Computed values

PBEsol (partly with r2SCAN force constants) + T-matrix and Boltzmann transport gives a substitutional Sn impurity at the Si site (Sn_Si) in 3C-carborundum [F-43m, no. 216] (neutral, defect concentration 1 × 10²⁰ cm⁻³) (remark: the same calculation in r2SCAN missed its lab check; may not be converged in the phonon mesh; from a small supercell, whose images affect the defect strongly) a reduction of the lattice thermal conductivity at 300 K of 60 % and an added thermal resistivity at 300 K of 3.1 m K/kW.

r2SCAN + T-matrix and Boltzmann transport predicts that the Na interstitial (Na_i) in diamond (carbon) (defects of charge +1 at 1 × 10²⁰ cm⁻³, no scattering by free electrons or holes) (remark: this method missed its lab check on dopants that give free carriers) has a reduction of the lattice thermal conductivity at 300 K of 75 % and an added thermal resistivity at 300 K of 1.3 m K/kW.

r2SCAN + T-matrix and Boltzmann transport predicts that Li on Ga's site in wurtzite GaN [P63mc] (charge -2, no free-carrier scattering, 1e20 defects/cm³, averaged over directions) (remark: this method missed its lab check on dopants that give free carriers; the defect's scattering is probably a little low) has a reduction of the lattice thermal conductivity at 300 K of 45 % and an added thermal resistivity at 300 K of 3.4 m K/kW.

r2SCAN + T-matrix and Boltzmann transport gives a substitutional H impurity at the O site (H_O) in corundum-type gallium sesquioxide (charge state +1, free-carrier scattering neglected, defect concentration 1 × 10²⁰ cm⁻³, directionally averaged) (remark: this method missed its lab check on dopants that give free carriers; the defect's scattering is probably a little low) a reduction of the lattice thermal conductivity at 300 K of 6.4 % and an added thermal resistivity at 300 K of 4.2 m K/kW.